{"formula": "Si(100)-(2×1), with one Cl on each dimer atom", "case": "etch step Cl(g) → Cl (on its neighbour Si), with the surface's C-Si (the named bond) parted (the first reaction of Cl• near the C-Si dimer bond of (*Si)2(*SiCl)CCl; C in place of the reacting Si atom), 1.18 nm² cell", "xc": "r2SCAN+rVV10", "remark": "not checked against measurements; its electronic state is in doubt; without the halogen atom's spin-orbit coupling", "reaction energy with the separated reactants as the zero of energy [eV]": -2.41}
{"formula": "H-covered GaN(000-1)", "case": "neutral Sb atom on N's site, H on three top atoms in four, 1.05 nm² cell", "xc": "r2SCAN+rVV10", "remark": "this method missed its lab check; includes a rearrangement of the surface", "surface segregation energy from the fifth atomic layer to a covered site (negative if favourable) [eV]": -2.69, "segregation energy from the fifth atomic plane to a 3-fold site in the topmost plane (negative means favourable) [eV]": -4.74, "fifth-to-third atomic layer segregation energy ΔE_seg (negative when energetically favored) [eV]": -0.68}
{"formula": "α-cristobalite SiO2(101) with 4.9 single silanols per nm²", "case": "reaction O-Si(SiCl3)Cl2* + glycol → O-Si(SiCl3)Cl(OCH2CH2OH)* + HCl (co-reactant's ligand exchange; following O-H* + Si2Cl6 → O-Si(SiCl3)Cl2* + HCl; the grafted Si is bonded to one O of the surface; SiCl3 = trichlorosilyl), 1.63 nm² cell", "xc": "transition-state theory on rev-vdW-DF2//r2SCAN+rVV10", "remark": "r2SCAN+rVV10 missed its lab check on barriers; a higher saddle may lie on the way", "log10 of the rate constant (s⁻¹) for reaction from the adsorbed state at 300 °C": 8.0, "log10 of the rate constant (s⁻¹) for reaction from the adsorbed state at 400 °C": 8.6}
{"formula": "an SnS-type monolayer of Si2STe (Si and S above, Si and Te below)", "case": "relaxed from a polar start", "xc": "r2SCAN+rVV10", "remark": "not checked against measurements; another form is lower than the polar one", "in-plane lattice constant along armchair [Å]": 4.608, "lattice period along the zigzag axis [Å]": 3.706, "thickness between the outermost atomic planes [Å]": 2.58, "ferroelectric displacement of the metal atoms in the armchair direction [Å]": 0.627, "vacuum-to-vacuum electrostatic potential step (top minus bottom) [V]": -0.219}
{"formula": "hafnium zirconate (HfZrO₄)", "sg": "Pc", "case": "chromium substituting for hafnium, polar orthorhombic phase, Hf and Zr in alternate (001) planes, charge -2, spin 2, about C1 symmetry, nucleus: O with 1 Cr at 2.05 Å, 1 Hf at 2.07 Å and 1 Zr at 2.07 Å, 2.05 Å from the atom with the most spin", "xc": "r2SCAN on HSE06 geometries", "¹⁷O quadrupolar coupling constant C_Q [MHz]": 1.57, "local spin population from Voronoi analysis [electrons]": 0.028}
{"formula": "Ga-Zn-O in the amorphous phase (Ga:Zn at. ratio 5:1)", "case": "Ga atom (bonded to 4 O; 3.51 Å from the defect) at an O vacancy (charge 0; the missing O was bonded to 3 Ga; nearest metals Ga at 1.4 Å, Ga at 1.6 Å, Ga at 2.0 Å, Ga at 2.8 Å and Zn at 3.1 Å)", "xc": "r2SCAN", "remark": "not checked against measurements; a learned potential made the glass; with the core hole its sign may differ", "ΔE_B(Ga 1s, initial state) with respect to the pristine-film Ga average [eV]": -0.29, "initial-state contribution to the Ga 1s binding energy shift, referenced to the same atom with no defect present [eV]": -0.07}
{"formula": "shorted capacitor of wurtzite Al0.67Sc0.33N (0001) on Pt(111) and under W-ended WN(0001)", "case": "8 cation planes thick, ordered alloy with zigzag chains of the rarer cation, fcc Pt and NiAs-type WN strained to fit the film, abrupt single-domain model, polarized away from the top interface", "xc": "PBEsol on r2SCAN+rVV10 geometries", "remark": "the same calculation in HSE06 missed its lab check", "Schottky barrier for electrons Φ_Bn (P away from the contact) [eV]": 0.55, "electron Schottky barrier height with polarization pointing toward the interface [eV]": 1.92, "Φ_p (P pointing away from the interface) [eV]": 2.38, "φ_Bp at the interface where P points from the film into the electrode [eV]": 1.01}
{"formula": "CH₃O(ads) → HCHO(ads) + H(ads) on HfN(100) with mixed Hf/N termination", "xc": "rev-vdW-DF2", "remark": "not checked against measurements", "reaction energy E_rxn, non-interacting separate adsorbates [eV]": 0.35}
{"formula": "fluorinated rutile SnO2(110), with 9.3 F per nm²", "case": "reaction Sn* + 4 F* + 3 CH4(g) → Sn vacancy + SnF(CH3)3(g) + 3 HF(g) at a top Sn atom (originally bonded to 5 O and 1 F), 1.29 nm² cell", "xc": "r2SCAN+rVV10", "remark": "this method missed its lab check on which materials etch; sensitive to the slab's thickness", "ΔE_overall per atom removed [eV]": 8.11}
{"formula": "TiN(111), with a full layer of NH in the places of the next N", "case": "Cl atom (in AlCl2; bonded to Al; accepting an H bond from N; one of 2 alike) of the adsorbed product of the step N-H* + AlCl3 → N-AlCl2* + HCl, coverage 1.08 per nm²", "xc": "RPBE ΔSCF on r2SCAN+rVV10 geometries", "remark": "not checked against measurements; an idealized termination; the product may have lower forms", "Cl 2p3/2 BE shift (after adding the work function of the surface without adsorbates, reference: Cl attached to Al in AlCl₃ vapor) [eV]": -4.81}
{"formula": "clean rhodium (111) surface", "case": "ordered monolayer of the phosphonic acid C7H9O3P (R-PO(OH)2 → RPO3H* + ½ H2, R = benzyl), packing density 3.22 molecules/nm², 1 per supercell", "xc": "optB88-vdW on rev-vdW-DF2 geometries", "remark": "not checked against measurements; noisy by about 0.05 eV", "work function of the surface without the monolayer [eV]": 5.46}
{"formula": "HCHO(ads) on CH₂CHCH₂-precovered Ir(111) with a CH₂CHCH₂ areal density of 2.9 × 10^14 cm⁻²", "case": "1.03 nm² surface supercell", "xc": "RPBE//rev-vdW-DF2", "remark": "the same calculation in rev-vdW-DF2 missed its lab check on clean surfaces", "adsorbate binding energy (negative = attractive) [eV]": 0.09}
{"formula": "BP (F-43m) with C replacing 1.56% of the P atoms (6.7×10²⁰ cm⁻³)", "case": "periodically repeated neutral dopants, lattice constants fixed at the undoped r2SCAN values, no SOC", "xc": "TASK on r2SCAN geometries", "remark": "not checked against measurements", "hole Fermi energy E_v − E_F of the undoped host at equal hole density in the rigid-band approximation [eV]": 0.260, "electronic density of states at E_F from the undoped band structure, held rigid with the same number of valence band holes [per eV per cm³]": 4e+21}
{"formula": "Al(hfac)Cl adsorbed on Al/Cu-terminated η2-CuAl(001) (axes b < c < a)", "case": "hfac: hexafluoroacetylacetonate", "xc": "rev-vdW-DF2", "r_max(O–C), adsorbate-internal bonds [Å]": 1.46, "d_max(C-C) within the adsorbate [Å]": 1.52, "r_max(C–F), adsorbate-internal bonds [Å]": 1.39}
{"formula": "low-density amorphous InGaZnO₄ (5.53 g/cm³)", "case": "O atom (bonded to 1 In and 2 Ga; 3.74 Å from the defect) at interstitial H (charge +1; as a hydroxyl; nearest metals Ga at 2.3 Å, Zn at 2.4 Å, Zn at 2.5 Å, Zn at 2.5 Å and Ga at 2.9 Å)", "xc": "r2SCAN", "remark": "not checked against measurements; a learned potential made the glass; without the cell's charged background, about 0.2 eV higher per unit of positive charge; with the core hole its sign may differ", "ΔE_B(O 1s, initial state) with respect to the pristine-film O average [eV]": 0.21, "initial-state contribution to the O 1s binding energy shift, referenced to the same atom with no defect present [eV]": 0.13}
{"formula": "In-Zn-O in the amorphous phase (In:Zn at. ratio 1:5)", "case": "Zn atom (bonded to 4 O; 3.60 Å from the defect) at an O vacancy holding one H (charge -1; as H on metal; the missing O was bonded to 2 In and 1 Zn; nearest metals In at 1.7 Å, Zn at 1.8 Å, In at 2.6 Å, Zn at 2.8 Å and In at 3.0 Å)", "xc": "r2SCAN", "remark": "not checked against measurements; a learned potential made the glass; it may ionize in a larger cell; metals trap two of the electrons, and in HSE06 such forms are almost never as stable as charge +1; without the cell's charged background, about 0.2 eV higher per unit of positive charge; with the core hole its sign may differ", "ΔE_B(Zn 1s, initial state) with respect to the pristine-film Zn average [eV]": -0.07, "initial-state contribution to the Zn 1s binding energy shift, referenced to the same atom with no defect present [eV]": 0.00}